Simulation summary

Compound	Symmetry	System	Method	Result
Mg2AgO6I	#146	R3 configuration, 25% heteroatomic pairs	HSE06	theoretical band gap 2.20 eV
CH3SiNO	#62	-	SevenNet-l3i5+D3(BJ) (machine-learned potential)	volume 14.5 Å³ per atom